Computed values

## Ba3SrO4 in Pm-3m
ωB97X results
calculated VBM–CBM gap: 8.39 eV

## NaLi2LaP2 in P-3m1
sX-LDA results
calculated VBM–CBM gap: 0.79 eV